Computed values

According to r2SCAN, neutral platinum on the palladium site (Pt_Pd) in Pd2PtSn3Y3 in P31m (27-atom supercell, referenced to the pure elements) has a defect formation energy of -0.7 eV. According to r2SCAN, neutral indium on the aluminum site (In_Al) in Al2As5In3 in C2/m (30-atom simulation cell) has a D(E) averaged from about 0.4 eV below to about 0.4 eV above EF of 0.436 states/eV per atom. At the r2SCAN+rVV10 level, a sheet of SnGeS2Se2 in P21/m (2 layers) shows a conduction band minimum below the vacuum level of 5.5 eV. According to OFR2, Cu3Au-type Pt3Sn has a D(E) averaged from about 0.4 eV below to about 0.4 eV above EF of 0.341 states/eV per atom.